[PET-OMat-S (machine-learned potential)] TaVAsP (space group Imm2): bulk modulus = 172 GPa
[MACE-MPA-0 (machine-learned potential)] CoInSi (space group No. 11): lowest optical phonon at the zone centre (negative if imaginary) = 83.75 cm⁻¹
[PBEsol] MoPd₃Ti₄ (space group No. 123): formation energy = -0.5 eV/atom
[PBEsol] PRb₃Te₄ (space group No. 217): formation energy = -0.6 eV/atom
[PBEsol] ScAu5 (space group F-43m): volume = 18 Å³/atom
[PET-OMat-S (machine-learned potential)] As₂Ga₆InP₅ (space group No. 160): bulk modulus = 66 GPa
[Hartree-Fock] K₂MgS₄Zr (space group No. 10): lowest optical phonon at the zone centre (negative if imaginary) = 89.06 cm⁻¹
[LDA] AgAuSc (space group No. 107): density of states within about 0.2 eV of the Fermi level = 0.362 states/eV per atom, mean Fermi velocity = 5.486 10⁵ m/s